compound  method  remark  calculated band gap energy by the Tauc method [eV]  refractive index at 633 nm
amorphous HfO2–ZrO2–Al2O3 (54.3 mol% HfO2, 39.4 mol% ZrO2, 6.4 mol% Al2O3)  r2SCAN with HSE06's shift  a learned potential made the glass  5.313  2.110